Simulation summary

When the etch step CH3Cl(g) → CH3 (on 1 O) + Cl (on 1 Ge) (CH3Cl breaking its C-Cl bond) on clean rutile-type GeO2(110) (A_cell = 1.07 nm²) is calculated with r2SCAN+rVV10 (remark: sensitive to the slab's thickness), the chlorine–carbon separation in the transition state for the bond that breaks is 2.57 Å and the lower bound on the imaginary frequency of the transition state is 477 cm^-1.